Task: estimate the r2SCAN with HSE06 band edges result for the point defect V_{Bi} in triclinic TaBi3O7 (P-1) (2i site, fractional coordinates 0.27, 0.54, 0.87, growth regime where this defect forms most readily).
Answer: formation energy at the VBM for charge state +2 2.08 eV, formation energy at the VBM for charge state +1 2.69 eV and formation energy at the VBM for charge state -3 5.84 eV

Q: What does r2SCAN+U give for a random alloy of LuV0.875Ni0.125O3 (Pnma)?
A: The average sphere-integrated spin moment magnitude per V atom is 1.42 Bohr magnetons and the average sphere-integrated spin moment magnitude per Ni atom is 1.67 Bohr magnetons.